| crystal | system | functional | remark | result |
|---|---|---|---|---|
| a-In–Ga–Zn–O with cation ratio In:Ga:Zn = 3:1:2 | O atom (bonded to 1 In and 3 Zn; to 1 In and 4 Zn without the defect; 2.86 Å from the defect) at an O vacancy (charge 0; the missing O was bonded to 2 In, 1 Ga and 1 Zn; nearest metals In at 1.5 Å, In at 1.7 Å, Ga at 2.3 Å, Zn at 2.9 Å and Ga at 3.4 Å) | LAK on r2SCAN geometries | such values missed their lab check; a learned potential made the glass; includes a lasting rearrangement of the glass | ¹⁷O quadrupolar coupling constant C_Q -1.33 MHz |
| amorphous In2O3 | O atom (bonded to 3 In; 3.89 Å from the defect) at interstitial H (charge -1; as H on metal; nearest metals In at 1.8 Å, In at 2.0 Å, In at 3.1 Å, In at 3.4 Å and In at 3.4 Å) | DFT (r2SCAN) | such values missed their lab check; a learned potential made the glass; usually not the lowest form at this charge; includes a lasting rearrangement of the glass | ¹⁷O quadrupolar coupling constant C_Q 4.56 MHz; ηQ 0.32 |
| non-crystalline In-Zn oxide of metal composition In:Zn = 1:1 | O atom (bonded to 3 In; 3.63 Å from the defect) at an O vacancy holding one H (charge +1; as H on metal; the missing O was bonded to 4 In; nearest metals In at 2.1 Å, In at 2.1 Å, In at 2.4 Å, In at 2.5 Å and In at 3.6 Å) | DFT (r2SCAN) | such values missed their lab check; a learned potential made the glass | ¹⁷O quadrupolar coupling constant C_Q 5.25 MHz; ηQ 0.14 |
| non-crystalline Ga-Zn oxide of metal composition Ga:Zn = 1:5 | O atom (bonded to 1 Ga and 2 Zn; 2.99 Å from the defect) at an O vacancy holding two H (charge 0; as two H on metals; the missing O was bonded to 4 Zn; nearest metals Zn at 1.7 Å, Zn at 1.8 Å, Zn at 2.8 Å, Zn at 2.9 Å and Zn at 3.7 Å) | DFT (r2SCAN) | such values missed their lab check; a learned potential made the glass | ¹⁷O quadrupolar coupling constant C_Q 4.91 MHz; ηQ 0.20 |
| amorphous InGaZnO4 | O atom (bonded to 1 In, 1 Ga and 2 Zn; 3.43 Å from the defect) at an O vacancy (charge +2; the missing O was bonded to 1 Ga and 3 Zn; nearest metals Zn at 2.1 Å, Zn at 2.6 Å, Zn at 2.7 Å, Ga at 2.9 Å and In at 3.5 Å) | HSE06 on r2SCAN geometries | such values missed their lab check; a learned potential made the glass | ¹⁷O quadrupolar coupling constant C_Q 2.02 MHz |
| a-In–Ga–Zn–O with cation ratio In:Ga:Zn = 1:3:6 | O atom (bonded to 4 Zn; 2.72 Å from the defect) at interstitial H (charge -1; as H on metal; nearest metals Zn at 1.6 Å, Zn at 1.7 Å, Zn at 2.7 Å, Zn at 3.0 Å and Zn at 3.0 Å) | DFT (r2SCAN) | such values missed their lab check; a learned potential made the glass; usually not the lowest form at this charge | ¹⁷O quadrupolar coupling constant C_Q 1.99 MHz; ηQ 0.12 |
| a-In–Ga–Zn–O with cation ratio In:Ga:Zn = 4:1:1 | O atom (bonded to 3 In and 1 Ga; 3.75 Å from the defect) at an O vacancy holding one H (charge +1; as H on metal; the missing O was bonded to 3 In and 1 Zn; nearest metals In at 2.0 Å, In at 2.2 Å, Zn at 2.3 Å, In at 2.4 Å and Zn at 3.2 Å) | LAK on r2SCAN geometries | such values missed their lab check; a learned potential made the glass | ¹⁷O quadrupolar coupling constant C_Q 2.03 MHz |
| a-In–Ga–Zn–O with cation ratio In:Ga:Zn = 2:2:1 | O atom (bonded to 1 In, 1 Ga and 1 Zn at 1.81 to 2.15 Å), pristine, quenched model 3 | LAK on r2SCAN geometries | such values missed their lab check; a learned potential made the glass | ¹⁷O quadrupolar coupling constant C_Q 5.66 MHz |